Simulation summary

Mg3Y2Au4 (#164), (11-20) surface plane, 9.5 Å film by r2SCAN -> work function 3.66 eV
Mg4SnSb (#123), (101) surface plane, 11.8 Å film by LDA -> work function 3.08 eV
HfCoGe (#62), (001) surface plane, 7.1 Å film by vdW-DF-C09 -> work function 3.56 eV
BaMn3As3 (#176), (10-10) surface plane, 15.0 Å film by r2SCAN (remark: doubtful) -> work function 3.01 eV
Ni2Se3 (#167), (10-11) surface plane, 5.0 Å film by HSE06 -> work function 5.40 eV
Pd5Al6 (C2/m), (110) surface, 11.0 Å film by r2SCAN+rVV10 -> work function 4.37 eV
Pd2AgZn6 (#189), (10-10) surface plane, 12.8 Å film by HSE06 -> work function 4.56 eV
Pt8Al, thin film exposing the (100) face, about 8 Å thick ({110} on the underlying cubic axes), with Cu for the outermost Pt by r2SCAN -> work function 4.43 eV